DFT results

When Ra2LaPO6 (Fm-3m) is calculated with DFT-HSE06, the computed minimum vertical band gap is 6.026 eV.

When CsRbK4Te2H2 (I4/mmm) (-1.5% uniaxial strain along [110]) is calculated with DFT-r2SCAN, the average transverse strain is 0.322 %.

When CaZnGe (P6₃mc, hexagonal) (P = 0.5 GPa) is calculated with DFT-HSE06 (remark: doubtful: it relaxed to a cell whose proportions differ from the given one's by over 8%; without LO-TO splitting), the highest phonon wavenumber at q = 0 (without LO–TO splitting) is 236 cm-1.

We ran DFT-HSE06 on YMgB₄ (P6/mmm, hexagonal) (1/1 superlattice) and found that its E_form is -0.3 eV/atom.

We ran DFT-HSE06 on Ca₃Ag₂Al (P4/mmm, tetragonal) and found that its computed band gap is 0.0 eV.

We ran DFT (LDA) on Al₂Ga₂N₃As (P3m1, trigonal) and found that its mean density of states in a window of roughly ±0.2 eV centred on E_F is 0.134 states/eV per atom.

When TeCl (C2/m, monoclinic) is calculated with PET-MAD-S 1.6+D3(BJ) (machine-learned potential), the largest normal-mode wavenumber at the simulation cell's Brillouin-zone center is 301.1 cm-1.

We ran DFT-r2SCAN on Al5As3Sb2 (Imm2) (+3% biaxial strain in the (001) plane) and found that its a-axis length is 4.282 Å, its lattice parameter b is 21.47 Å, its c lattice constant is 5.682 Å, its theoretical density is 3.836 g/cm^3, its mean NN distance is 2.522 Å and its smallest first-neighbour distance of aluminum is 2.489 Å.